DFT results

## monoclinic CoVTe₄ (P2/m, #10)
HSE06 hybrid DFT results
theoretical band gap: 0.00 eV